DFT results

| Formula | Space group | System | Functional | Remark | Theoretical E_g [eV] | expt. |
|---|---|---|---|---|---|---|
| CdHg2ZnS4 | Amm2 | - | HISS | - | 1.8 | - |
| Sr₂Ca₂Cd₂P₂BiSb | Cm, No. 8 | on the lattice of Sr2Ca2Mg2P2BiSb | DFT-HSE06 | - | 0.9 | - |
| Sr₂MnO₂Cl₂ | I4/mmm, No. 139 | - | r2SCAN+rVV10 | doubtful: the gap is so narrow that the bands may be crossed or inverted | 0.0 | - |
| 10H-ZnS | P63mc | -2.4% biaxial strain in the (0001) plane | DFT-r2SCAN | - | 2.7 | unstrained ZnS (phase not stated): band gap 3.54 eV (300 K, direct) |